rock-salt MgO with 4 B for Mg and 2 Mg vacancies per 16 formula units, stress-free monoclinic Cm phase, most stable ordering found, pseudocubic frame with a ≤ b ≤ c by LDA (remark: the same calculation in r2SCAN+rVV10 missed its lab check; the rock-salt cell is partly reconstructed) => soft-mode wavenumber along a 479 cm^-1, frequency of the soft mode polarized along b 479 cm^-1, soft-mode frequency along the c axis 392 cm^-1, soft-mode fraction of the ionic dielectric constant along a 0.11, fractional soft-mode contribution to ε_ion along b 0.11, soft-mode share of the c-axis lattice permittivity 0.18
anatase-type TiO2 with Ti-site co-doping by 1 Ga and 1 Sb per 16 formula units, stress-free Pm cell, most stable ordering found, in the frame of the ideal anatase cell with a ≤ b by r2SCAN+rVV10 (remark: this method missed its lab check) => soft-mode wavenumber along a 253 cm^-1, frequency of the soft mode polarized along b 252 cm^-1, soft-mode frequency along the c axis 334 cm^-1, soft-mode fraction of the ionic dielectric constant along a 0.56, fractional soft-mode contribution to ε_ion along b 0.56, soft-mode share of the c-axis lattice permittivity 0.39
B1-MgO/B1-ZnO (001) superlattice, 2/2 cation-layer repeat, stress σ = 0, SG P4/nmm, axes apc ≤ bpc by PBEsol (remark: the same calculation in r2SCAN+rVV10 missed its lab check) => soft-mode wavenumber along a 291 cm^-1, frequency of the soft mode polarized along b 291 cm^-1, soft-mode frequency along the c axis 231 cm^-1, soft-mode fraction of the ionic dielectric constant along a 0.76, fractional soft-mode contribution to ε_ion along b 0.76, soft-mode share of the c-axis lattice permittivity 0.40
perovskite cell of 8 BaTiO3 units with 2 of its barium atoms replaced by lead, SG Cm, 1 SQS, stress = 0, pseudocubic a ≤ b ≤ c by PBEsol (remark: the same calculation in r2SCAN+rVV10 missed its lab check; the cell is polar, so this may be a frozen ferroelectric's response) => soft-mode wavenumber along a 53 cm^-1, frequency of the soft mode polarized along b 53 cm^-1, soft-mode frequency along the c axis 53 cm^-1, soft-mode fraction of the ionic dielectric constant along a 0.10, fractional soft-mode contribution to ε_ion along b 0.10, soft-mode share of the c-axis lattice permittivity 0.33
perovskite BaZrO3 supercell of 8 formula units with 1 Zr vacancy and 2 O vacancies, lowest-energy configuration found, zero stress, space group Pm, pseudocubic axes with a ≤ b ≤ c by r2SCAN+rVV10 (remark: this method missed its lab check; the cell is polar, so this may be a frozen ferroelectric's response) => soft-mode wavenumber along a 62 cm^-1, frequency of the soft mode polarized along b 53 cm^-1, soft-mode frequency along the c axis 141 cm^-1, soft-mode fraction of the ionic dielectric constant along a 0.22, fractional soft-mode contribution to ε_ion along b 0.13, soft-mode share of the c-axis lattice permittivity 0.15
perovskite-structured KNbO3, (111)-oriented film under -2% biaxial strain, space group R3m, pseudocubic setting with a ≤ b ≤ c by LDA (remark: the same calculation in r2SCAN+rVV10 missed its lab check; the cell is polar, so this may be a frozen ferroelectric's response; r2SCAN+rVV10 missed a lab check of how strain shifts anatase's soft mode) => soft-mode wavenumber along a 140 cm^-1, frequency of the soft mode polarized along b 140 cm^-1, soft-mode frequency along the c axis 140 cm^-1, soft-mode fraction of the ionic dielectric constant along a 0.69, fractional soft-mode contribution to ε_ion along b 0.69, soft-mode share of the c-axis lattice permittivity 0.69
perovskite BaZrO3 with 1 substitutional Mg_Zr and 1 V_O in 8 formula units, stress-free monoclinic Cm phase, most stable ordering found, pseudocubic frame with a ≤ b ≤ c by PBEsol (remark: the same calculation in r2SCAN+rVV10 missed its lab check; functionals disagree on whether it's polar; the cell is polar, so this may be a frozen ferroelectric's response) => soft-mode wavenumber along a 203 cm^-1, frequency of the soft mode polarized along b 203 cm^-1, soft-mode frequency along the c axis 81 cm^-1, soft-mode fraction of the ionic dielectric constant along a 0.08, fractional soft-mode contribution to ε_ion along b 0.08, soft-mode share of the c-axis lattice permittivity 0.19
Ruddlesden-Popper-type Sr5Ti4O13, (001) film clamped to the lattice of LaNiO3, space group Ccce, the ideal Ruddlesden-Popper cell's axes a ≤ b by r2SCAN+rVV10 (remark: this method missed its lab check; r2SCAN+rVV10 missed a lab check of how strain shifts anatase's soft mode) => soft-mode wavenumber along a 139 cm^-1, frequency of the soft mode polarized along b 139 cm^-1, soft-mode frequency along the c axis 145 cm^-1, soft-mode fraction of the ionic dielectric constant along a 0.17, fractional soft-mode contribution to ε_ion along b 0.17, soft-mode share of the c-axis lattice permittivity 0.11
O-site co-substituted SrZrO3 perovskite (1 N + 1 F, 8-f.u. cell), lowest-energy configuration found, zero stress, space group P1, pseudocubic axes with a ≤ b ≤ c by r2SCAN+rVV10 (remark: this method missed its lab check; the cell is polar, so this may be a frozen ferroelectric's response) => soft-mode wavenumber along a 218 cm^-1, frequency of the soft mode polarized along b 215 cm^-1, soft-mode frequency along the c axis 147 cm^-1, soft-mode fraction of the ionic dielectric constant along a 0.18, fractional soft-mode contribution to ε_ion along b 0.18, soft-mode share of the c-axis lattice permittivity 0.13
rock-salt MgO:(Al,N) with 2 Al_Mg and 2 N_O in 16 formula units, lowest arrangement found, stress-free, space group Fmmm, pseudocubic axes a ≤ b ≤ c by LDA (remark: the same calculation in r2SCAN+rVV10 missed its lab check) => soft-mode wavenumber along a 229 cm^-1, frequency of the soft mode polarized along b 229 cm^-1, soft-mode frequency along the c axis 310 cm^-1, soft-mode fraction of the ionic dielectric constant along a 0.19, fractional soft-mode contribution to ε_ion along b 0.19, soft-mode share of the c-axis lattice permittivity 0.12
cell of 16 CaO formula units in the NaCl structure with 2 Be substituting for Ca, one quasi-random supercell, stress: none, space group: P-1, pseudocubic axes: a ≤ b ≤ c by PBEsol (remark: the same calculation in r2SCAN+rVV10 missed its lab check) => soft-mode wavenumber along a 267 cm^-1, frequency of the soft mode polarized along b 255 cm^-1, soft-mode frequency along the c axis 255 cm^-1, soft-mode fraction of the ionic dielectric constant along a 0.10, fractional soft-mode contribution to ε_ion along b 0.17, soft-mode share of the c-axis lattice permittivity 0.12
rutile-type TiO2–GeO2 superlattice with (101) interfaces, layer thicknesses of 3 and 1 cation planes, stress-free P21/c structure, axes labeled as in ideal rutile by LDA (remark: the same calculation in r2SCAN+rVV10 missed its lab check; undoped rutile TiO2 comes out much too soft) => soft-mode wavenumber along a 80 cm^-1, frequency of the soft mode polarized along b 120 cm^-1, soft-mode frequency along the c axis 80 cm^-1, soft-mode fraction of the ionic dielectric constant along a 0.25, fractional soft-mode contribution to ε_ion along b 0.31, soft-mode share of the c-axis lattice permittivity 0.30
cell of 16 MgO formula units in the NaCl structure with 2 Cd substituting for Mg, one quasi-random cell, stress-free, space group Fmmm, pseudocubic axes a ≤ b ≤ c by r2SCAN+rVV10 (remark: this method missed its lab check) => soft-mode wavenumber along a 314 cm^-1, frequency of the soft mode polarized along b 314 cm^-1, soft-mode frequency along the c axis 303 cm^-1, soft-mode fraction of the ionic dielectric constant along a 0.20, fractional soft-mode contribution to ε_ion along b 0.20, soft-mode share of the c-axis lattice permittivity 0.18
perovskite SrHfO3 with 1 Zn for Hf and 1 O vacancy in 8 formula units, lowest arrangement found, stress-free, space group P1, pseudocubic axes a ≤ b ≤ c by PBEsol (remark: the same calculation in r2SCAN+rVV10 missed its lab check) => soft-mode wavenumber along a 189 cm^-1, frequency of the soft mode polarized along b 195 cm^-1, soft-mode frequency along the c axis 244 cm^-1, soft-mode fraction of the ionic dielectric constant along a 0.07, fractional soft-mode contribution to ε_ion along b 0.11, soft-mode share of the c-axis lattice permittivity 0.10
perovskite-structured KTaO3, (110) film at 0% biaxial strain, space group Pm-3m, pseudocubic axes a ≤ b by LDA (remark: the same calculation in r2SCAN+rVV10 missed its lab check; r2SCAN+rVV10 missed a lab check of how strain shifts anatase's soft mode; the soft mode is very sensitive to the pseudopotentials) => soft-mode wavenumber along a 102 cm^-1, frequency of the soft mode polarized along b 102 cm^-1, soft-mode frequency along the c axis 104 cm^-1, soft-mode fraction of the ionic dielectric constant along a 0.94, fractional soft-mode contribution to ε_ion along b 0.94, soft-mode share of the c-axis lattice permittivity 0.94
perovskite BaZrO3 with 2 substitutional Ga_Zr and 1 V_O in 8 formula units, minimum-energy configuration among those tried, full stress relaxation, space group 38, pseudocubic axes a ≤ b ≤ c by r2SCAN+rVV10 (remark: this method missed its lab check; its symmetry isn't settled) => soft-mode wavenumber along a 128 cm^-1, frequency of the soft mode polarized along b 128 cm^-1, soft-mode frequency along the c axis 114 cm^-1, soft-mode fraction of the ionic dielectric constant along a 0.13, fractional soft-mode contribution to ε_ion along b 0.13, soft-mode share of the c-axis lattice permittivity 0.57
anatase-type TiO2 with Ti-site co-doping by 1 B and 1 Ta per 16 formula units, most stable arrangement identified, P1 cell fully relaxed at 0 GPa, ideal anatase axis convention with a ≤ b by LDA (remark: the same calculation in r2SCAN+rVV10 missed its lab check; the cell is polar, so this may be a frozen ferroelectric's response) => soft-mode wavenumber along a 258 cm^-1, frequency of the soft mode polarized along b 254 cm^-1, soft-mode frequency along the c axis 341 cm^-1, soft-mode fraction of the ionic dielectric constant along a 0.22, fractional soft-mode contribution to ε_ion along b 0.30, soft-mode share of the c-axis lattice permittivity 0.28